DFT results

SevenNet-l3i5 (machine-learned potential) predicts that monoclinic InAu5 [P2/m] has an energy of formation of -0.09 eV per atom.

PBEsol gives monoclinic Pt5Fe [C2/m] (remark: doubtful: the run may have ended in a false, metastable or unconverged electronic or spin state) a volume of 14.2 Å³ per atom.